Computed values

rutile GeO₂ | DFT (r2SCAN) | mass per unit volume 6.22 g/cc | E_coh 5.00 eV per atom [experiment: density 6.28 g/cm³ (argutite, from X-ray cell), cohesive energy 4.9919 eV per atom (tetragonal, 0 K)]
Ba2LaAu2Zn in P4/mmm | DFT (r2SCAN) | mass per unit volume 7.91 g/cc | decomposition energy (negative if stable) 76 meV per atom | E_coh 3.30 eV per atom | DOS(EF) 0.84 per eV per atom
Cs₄BaSr₃As₄O₁₂ in P1, triclinic | DFT (r2SCAN) | mass per unit volume 4.48 g/cc | decomposition energy (negative if stable) 27 meV per atom | E_coh 4.49 eV per atom
NaCu3Hf2O6 in C2/m | DFT (r2SCAN) | mass per unit volume 6.82 g/cc | decomposition energy (negative if stable) 40 meV per atom | E_coh 5.83 eV per atom
KCo₄Te₄ in Amm2, orthorhombic | DFT (r2SCAN) | mass per unit volume 5.18 g/cc | E_coh 3.42 eV per atom
Li₅Ca₂Mg₅C₆P₆ in P3m1, trigonal | DFT (r2SCAN) | mass per unit volume 2.06 g/cc | E_coh 4.31 eV per atom | DOS(EF) 0.093 per eV per atom
AgTlSiP₂ in C2/m, monoclinic | DFT (r2SCAN) | mass per unit volume 5.44 g/cc | E_coh 3.33 eV per atom | DOS(EF) 0.022 per eV per atom
Hf₂(CN₂)N₂ in P-3m1, trigonal | DFT (r2SCAN) | mass per unit volume 8.22 g/cc | decomposition energy (negative if stable) -38 meV per atom | E_coh 6.96 eV per atom
GeS in P2₁/m, monoclinic | r²SCAN+rVV10 | mass per unit volume 4.16 g/cc | decomposition energy (negative if stable) 32 meV per atom | E_coh 3.82 eV per atom [experiment: GeS (Pnma): cohesive energy 715 kJ/mol, or 3.71 eV per atom (heats of formation); GeS (amorphous): density 3.31 g/cm³ (freshly precipitated powder)]
Li₂PdH₃ in Cmcm, orthorhombic | DFT (r2SCAN) | mass per unit volume 4.25 g/cc | decomposition energy (negative if stable) 19 meV per atom | E_coh 2.77 eV per atom | DOS(EF) 0.12 per eV per atom
C₁₂H₁₃BNF in P1, triclinic | r²SCAN+D4 | mass per unit volume 1.25 g/cc
Sr₂₀La₇O₂₆ in Fm-3m, cubic | DFT (r2SCAN) | mass per unit volume 5.60 g/cc | E_coh 5.48 eV per atom | DOS(EF) 0.136 per eV per atom
Bi₂CoCrO₆ in R3, rhombohedral | r²SCAN+U | mass per unit volume 8.97 g/cc | decomposition energy (negative if stable) 91 meV per atom
MnRuAl3 in I4mm | DFT (r2SCAN) | mass per unit volume 5.71 g/cc | E_coh 4.56 eV per atom | DOS(EF) 0.379 per eV per atom
Sr2PbSbO6 in P21/c | r²SCAN+rVV10 | mass per unit volume 6.93 g/cc | decomposition energy (negative if stable) 37 meV per atom | E_coh 4.92 eV per atom | DOS(EF) 0.19 per eV per atom
WTc in P4₂/mmc, tetragonal | DFT (r2SCAN) | mass per unit volume 15.33 g/cc | decomposition energy (negative if stable) 90 meV per atom | E_coh 7.02 eV per atom | DOS(EF) 0.95 per eV per atom
BaZnBi₂ in I4/mmm, tetragonal | DFT (r2SCAN) | mass per unit volume 7.95 g/cc | decomposition energy (negative if stable) 1 meV per atom | E_coh 2.63 eV per atom | DOS(EF) 0.15 per eV per atom [experiment: density 7.98 g/cm³ (SrZnBi2 type, single crystal, X-ray density, X-ray diffraction)]
LaCo₂Ga in Pmma, orthorhombic | DFT (r2SCAN) | mass per unit volume 7.40 g/cc | decomposition energy (negative if stable) 55 meV per atom | E_coh 4.35 eV per atom | DOS(EF) 0.82 per eV per atom
SnGeTeS in R3m | r²SCAN+rVV10 | mass per unit volume 5.55 g/cc | decomposition energy (negative if stable) 76 meV per atom | E_coh 3.50 eV per atom
Mo₂SiO₈ in C2, monoclinic | vdW-DF3-opt2 | mass per unit volume 3.94 g/cc | decomposition energy (negative if stable) 88 meV per atom
Y₃Se₄ in Pm-3m, cubic | r²SCAN+rVV10 | mass per unit volume 5.24 g/cc | decomposition energy (negative if stable) 93 meV per atom | E_coh 5.49 eV per atom | DOS(EF) 0.21 per eV per atom
ilmenite-type MnSnO₃ | r²SCAN+U | mass per unit volume 6.08 g/cc | decomposition energy (negative if stable) 1 meV per atom
RbPt₂Cd₃ in Cmcm, orthorhombic | DFT (r2SCAN) | mass per unit volume 9.17 g/cc | decomposition energy (negative if stable) -35 meV per atom | E_coh 2.90 eV per atom | DOS(EF) 0.30 per eV per atom
MgZnO₂ in Pmc2₁, orthorhombic | DFT (r2SCAN) | mass per unit volume 4.28 g/cc | decomposition energy (negative if stable) 51 meV per atom | E_coh 4.47 eV per atom
BiCuO₂ in C2/c, monoclinic | r²SCAN+U | mass per unit volume 7.37 g/cc | decomposition energy (negative if stable) 73 meV per atom
BaSrMgP₂ in Cmc2₁, orthorhombic | r²SCAN+rVV10 | mass per unit volume 3.66 g/cc | decomposition energy (negative if stable) 49 meV per atom | E_coh 3.82 eV per atom
GaGeAsSe in R3m, rhombohedral | r²SCAN+rVV10 | mass per unit volume 5.03 g/cc | E_coh 3.57 eV per atom
Hg2Al2Sb2TeSe in Cmm2 | DFT (r2SCAN) | mass per unit volume 6.08 g/cc | decomposition energy (negative if stable) 119 meV per atom | E_coh 2.50 eV per atom
HoCuO₃ in Cmc2₁, orthorhombic, without spin polarization | r²SCAN+U | mass per unit volume 7.53 g/cc
LiCu2Mn6Te9 in Pmmn | DFT (r2SCAN) | mass per unit volume 5.11 g/cc | decomposition energy (negative if stable) 74 meV per atom | E_coh 3.18 eV per atom | DOS(EF) 0.38 per eV per atom
CoS2 in Pa-3 | DFT (r2SCAN) | mass per unit volume 4.84 g/cc | decomposition energy (negative if stable) -29 meV per atom | E_coh 4.01 eV per atom | DOS(EF) 0.32 per eV per atom [experiment: density 4.8213 g/cm³ (300 K)]
AcCdPO in R-3m, rhombohedral | DFT (r2SCAN) | mass per unit volume 7.35 g/cc | decomposition energy (negative if stable) 6 meV per atom | E_coh 4.69 eV per atom